compound  space group  system  functional  remark  result
B2 MnPd  Pm-3m  +2.4% biaxial strain in the (001) plane, other dimensions held  PBEsol  not the ground state; doubtful  Fermi velocity averaged over the Fermi surface 5.123 10⁵ m/s; elastic strain energy 13.15 meV/atom
SnCoLa₂  #160  -  AM05  -  Fermi velocity averaged over the Fermi surface 2.276 10⁵ m/s
CdAuNi₂  #123  -  PBEsol  -  Fermi velocity averaged over the Fermi surface 2.863 10⁵ m/s; Voigt–Reuss–Hill shear modulus 44.87 GPa; Hill Young's modulus E_H 123.5 GPa; stiffness matrix element C11 238.6 GPa; stiffness matrix element C12 106.6 GPa; stiffness matrix element C13 160.5 GPa
ZrS  P4/nmm  -0.8% biaxial strain in the (110) plane  rev-vdW-DF2  doubtful  Fermi velocity averaged over the Fermi surface 4.965 10⁵ m/s
AuCa₂  #139  on the lattice of Ca2Rh  SCAN  -  Fermi velocity averaged over the Fermi surface 5.688 10⁵ m/s
Sc2RuPd  P4/mmm  -  r2SCAN  doubtful  Fermi velocity averaged over the Fermi surface 5.478 10⁵ m/s
AlWTaTi  #216  -  rSCAN  doubtful  Fermi velocity averaged over the Fermi surface 1.873 10⁵ m/s
CV2  P-3m1  +3% uniaxial strain along [0001]  PBEsol  doubtful  Fermi velocity averaged over the Fermi surface 2.044 10⁵ m/s
PdNb₃  #123  -  PBEsol  -  Fermi velocity averaged over the Fermi surface 3.722 10⁵ m/s; Drude ħω_p (rms average over x, y and z) 5.583 eV; ħω_p,ab 5.622 eV; ħω_p,c 5.505 eV; orientation-averaged ρλ product 7.878 10⁻¹⁶ Ω m²; resistivity–mean free path product in the basal plane 7.893 10⁻¹⁶ Ω m²
Ir3Au  Cmmm  on the lattice of Pt3Au  TM  doubtful  Fermi velocity averaged over the Fermi surface 3.211 10⁵ m/s
Pd₂ZrSr  #123  -1.5% biaxial strain in the (001) plane, other dimensions held  MN12-SX  doubtful  Fermi velocity averaged over the Fermi surface 5.114 10⁵ m/s
InZn  Fd-3m  -  PBEsol  doubtful  Fermi velocity averaged over the Fermi surface 13.07 10⁵ m/s
V2RhGa  P4/mmm  -  r2SCAN+SOC  doubtful  Fermi velocity averaged over the Fermi surface 3.211 10⁵ m/s
CuBaSi₂  #166  -  HSE06  doubtful  Fermi velocity averaged over the Fermi surface 6.479 10⁵ m/s
RhSrP  #187  -  HISS  doubtful  Fermi velocity averaged over the Fermi surface 4.560 10⁵ m/s
NiTi₂La  #123  -  BEEF-vdW  doubtful  Fermi velocity averaged over the Fermi surface 2.060 10⁵ m/s